{"compound": "Ga8 Mg7 Pb1 S8 Se12", "space_group": "P3m1, trigonal", "method": "HSE06+D3", "total magnetic moment per atom [μ_B/atom]": 0.00}
{"compound": "K6 Mn1 S12 Sb5", "space_group": "C2, monoclinic", "method": "r2SCAN+rVV10", "remark": "the magnetic order is undecided", "total magnetic moment per atom [μ_B/atom]": 0.17}
{"compound": "F48 In8 La1 Sc7", "space_group": "R3, rhombohedral", "method": "r2SCAN0", "total magnetic moment per atom [μ_B/atom]": 0.00}
{"compound": "Ti2Co2SnTe", "space_group": "I-42d", "method": "r²SCAN", "total magnetic moment per atom [μ_B/atom]": 0.00}
{"compound": "N17 O4 Zr19", "space_group": "R3m, rhombohedral", "method": "r²SCAN", "remark": "the magnetic order is undecided", "total magnetic moment per atom [μ_B/atom]": 0.01}
{"compound": "Nb1 O4 Ru1", "space_group": "P21/c, monoclinic", "method": "r2SCANh", "total magnetic moment per atom [μ_B/atom]": 0.00}
{"compound": "Ag1 Au1 Na2 O2", "space_group": "Fmmm, orthorhombic", "method": "HSEsol", "total magnetic moment per atom [μ_B/atom]": 0.00}
{"compound": "Ga1 Pb2 Ta4", "space_group": "I4/mmm, tetragonal", "method": "r²SCAN", "total magnetic moment per atom [μ_B/atom]": 0.00}
{"compound": "B1 Hf3 N1", "space_group": "Pnma, orthorhombic", "method": "r²SCAN", "total magnetic moment per atom [μ_B/atom]": 0.00}
{"compound": "K2BaCaH6", "space_group": "P21/c", "method": "r²SCAN", "total magnetic moment per atom [μ_B/atom]": 0.00}
{"compound": "N21 Y17 Zr2", "space_group": "C2/m, monoclinic", "method": "r²SCAN", "total magnetic moment per atom [μ_B/atom]": 0.00}
{"compound": "Ba1 La8", "space_group": "C2/m, monoclinic", "method": "r2SCAN+rVV10", "remark": "the magnetic order is undecided", "total magnetic moment per atom [μ_B/atom]": 0.00}
{"compound": "strontium metaniobate (SrNb2O6)", "space_group": "Amm2, orthorhombic", "method": "r²SCAN", "total magnetic moment per atom [μ_B/atom]": 0.00}
{"compound": "In2 Pt3 Sb1 Zr3", "space_group": "Imm2, orthorhombic", "method": "r²SCAN", "total magnetic moment per atom [μ_B/atom]": 0.00}
{"compound": "Mg1 Ni2 O3", "space_group": "Fm-3m, cubic", "method": "HSE06", "remark": "the magnetic order is undecided", "total magnetic moment per atom [μ_B/atom]": 0.22}
{"compound": "Cs1 Sb6 V6", "space_group": "C2/m, monoclinic", "method": "r2SCAN+rVV10", "total magnetic moment per atom [μ_B/atom]": 0.00}